Simulation summary

Crystal; Symmetry; Functional; Superconducting transition temperature from anisotropic Eliashberg theory with the r2SCAN functional [K]
Mg2AgB3; No. 63; anisotropic Eliashberg theory in r2SCAN; 1.2
Sr3Ga2Ge4; No. 157; anisotropic Eliashberg theory in r2SCAN; 4.0
Ti4N3; No. 65; anisotropic Eliashberg theory in r2SCAN; 2.1
HfTaCN; P4/mmm; anisotropic Eliashberg theory in r2SCAN; 12.2
Ba3Ga2Ge4; No. 157; anisotropic Eliashberg theory in r2SCAN; 6.1
Ir3Si2; No. 164; anisotropic Eliashberg theory in r2SCAN; 0.0
Sc2ReTc3; No. 194; anisotropic Eliashberg theory in r2SCAN; 13.8
ZrIn2; No. 141; anisotropic Eliashberg theory in r2SCAN; 0.0